First-principles data

Compound; Space group; Theory; Result
tetragonal Ag4NiLa5; P4/mmm, #123; DFT (r2SCAN); "La 5d orbital occupancy per atom 2.3; La 5d-band center vs. EF (occupied states) -1.76 eV; La 4f orbital occupancy per atom 0.2; La 4f-band center vs. EF (occupied states) -1.44 eV; Ni 3d orbital occupancy per atom 8.8; Ni 3d-band center vs. EF (occupied states) -1.67 eV"
monoclinic Au4Cu2La3; C2/m, #12; DFT (r2SCAN); "Au 5d orbital occupancy per atom 9.6; Au 5d-band center vs. EF (occupied states) -4.95 eV"